At the RPBE on rescaled rev-vdW-DF2 geometries level, Al/Ru-terminated RuAl(110) with one Al atom 2.1 Å below the surface replaced by Sb (remark: the same calculation in rev-vdW-DF2 missed its lab check on pure metals) shows a substitution energy of Sb for Al (Sb referenced to gas-phase SbH₃ minus 3/2 H₂, Al to solid Al) of 0.14 eV and a ΔE_seg (this site minus the equivalent site at 4.2 Å depth) of 0.03 eV. At the PBEsol level, Ni substituting for Al at the coincidence interface of RuAl(110) with Si-terminated 3C-SiC(111) (one solute atom per 1.64 nm², matched at 13:20 surface cells, rotated by 16.1°, SiC strained by 0.8% and -1.3%) (remark: not checked against measurements; an idealized interface, with no sites tried inside the SiC) shows a segregation energy at the most stable site, relative to a substitutional site in bulk RuAl (negative = favorable segregation) of -0.83 eV. At the HSE06 level, an Au substitutional on Si in zinc-blende SiC (3C polytype, charge -1, spin 1, about C3v symmetry, nucleus: C with 3 Si at 1.81 to 1.82 Å and 1 Au at 2.11 Å, 2.11 Å from the atom with the most spin) (remark: the ground state is unsure) shows an isotropic HFCC for ¹³C of -4.12 MHz, a dipolar ¹³C hyperfine coupling constant T (A∥ = a_iso + 2T) of -1.50 MHz, an integrated spin magnetization in the atom's Voronoi volume of 0.036 electrons, a spin-up minus spin-down s occupation in the atom's PAW sphere of -0.001 electrons and a p-orbital spin population in the atom's PAW sphere of 0.014 electrons. At the r²SCAN level, polar orthorhombic (Pca21) ZrO2 with Ce on 12.5% of the cation sites (clamped to the polar phase's (111) plane at -2% biaxial strain, in its own lowest orientation, one quasi-random Zr28Ce4O64 cell) (remark: not checked against measurements) shows a shortest edge length of the pseudo-cubic unit cell of 5.103 Å, a length of the middle pseudocubic axis of 5.130 Å and a longest pseudocubic lattice constant of 5.272 Å. At the DD-PBE0 on HSE06 geometries level, an Ir substitutional on Ti in rutile TiO₂ in P4₂/mnm, #136 (charge +1, spin 1, about D2h symmetry, nucleus: Ti with 6 O at 1.88 to 2.05 Å, 3.61 Å from the atom with the most spin, mean of 4 alike) (remark: not checked against measurements) shows a ⁴⁷Ti quadrupolar coupling constant of -18.3 MHz. According to LAK with a full core hole on r²SCAN geometries, an O atom (neighbours Ga at 1.77 Å (which has 3 O), Zn at 1.98 Å (4 O), In at 2.10 Å (5 O); 3.03 Å from the defect) at an O vacancy (charge 0; the missing O was bonded to 1 In and 2 Ga; nearest metals Ga at 1.6 Å, In at 1.9 Å, Ga at 2.4 Å, Zn at 2.8 Å and In at 3.6 Å) in amorphous 1:2:1 indium-gallium-zinc oxide (remark: such values missed their lab check; a learned potential made the glass) has an O K-edge XANES onset shift (same atom, with defect minus without) of -0.01 eV and a defect-induced shift of the same atom's O K-edge absorption centroid of 0.09 eV. At the HSE06 level, a Si antisite on the Hf site complexed with a Si antisite on the Hf site in zircon-type HfSiO₄ (charge +3, spin 3/2, about C1 symmetry, nucleus: O with 1 Si at 1.70 Å and 1 Hf at 2.36 Å, with the most spin) shows a ¹⁷O A_iso of -14.1 MHz, a ¹⁷O dipolar hyperfine coupling T (A∥ = a_iso + 2T) of -43.4 MHz, a ¹⁷O quadrupolar coupling constant C_Q of -14.9 MHz, an asymmetry parameter η of 0.34, an integrated spin magnetization in the atom's Voronoi volume of 0.894 electrons and a spin-up minus spin-down s occupation in the atom's PAW sphere of 0.012 electrons. According to r²SCAN+rVV10, CO on hydroxylated MgO(111) bearing 13.1 bridging OH groups per nm² (undissociated, 1.09 molecules/nm²) has a Bader charge on the adsorbate (net, positive for electron loss) of -0.01 e and a vacuum energy level shift on adsorption of 0.04 eV. At the r²SCAN on r²SCAN+rVV10 geometries level, intact adsorbed SiMe3F on hydroxylated monoclinic HfO₂(1̄11) surface (2.3 terminal OH/nm², 2.3 bridging OH/nm²) (adsorption density 0.76 nm⁻²) (remark: at best metastable, as a reacted form is lower) shows an adsorbate-induced vacuum level shift relative to the adsorbate-free surface of -0.66 eV. At the r²SCAN ΔSCF on HSE06 geometries level, an added O atom (bonded to 2 Si at 1.61 to 1.79 Å with an angle of 148°; 2.6 Å into the amorphous Si3N4 from the interface) at interstitial O (charge -2; 2.6 Å into the amorphous Si3N4 from the interface) in a stack of SiO₂ on the Si₃N₄ substrate (remark: atoms' shifts narrowly missed their lab check; one small model of the interface; includes this model's interface dipole) shows an O 1s core-level shift with respect to the mean binding energy in the interior of a-SiO₂ without the defect of -2.72 eV. According to G0W0 from r²SCAN + r²SCAN relaxation energies, a Pt substitutional on Zn in ordered ZnSe₀.₂₅S₀.₇₅ in P4̄3m, #215 (chemically ordered alloy) (remark: spin-orbit coupling matters here, and is left out; less sure for a partly filled d or f shell; the host's gap may be too narrow; not converged with the cell's size; not checked against measurements) has a (1-/2-) thermodynamic transition level above the valence band edge of 2.93 eV. At the RPBE//rev-vdW-DF2 level, the reaction 2 Ni(iPr-amd)2(g) + 7 Al(CH3)3(g) → Ni2Al3(s) + 4 Al(iPr-amd)(CH3)2(g) + 13/3 CH3CCH(g) + 65/6 H2(g) (iPr-amd: N,N'-diisopropylacetamidinate) (remark: this method missed its lab check, putting depositions too far uphill) shows an electronic contribution to the reaction energy of 1.15 eV, a free energy change of the reaction at 200 °C, 1 bar of each gas of -5.39 eV, a free energy change of the reaction at 300 °C, 1 bar of each gas of -6.39 eV and a free energy change of the reaction at 400 °C, 1 bar of each gas of -7.41 eV.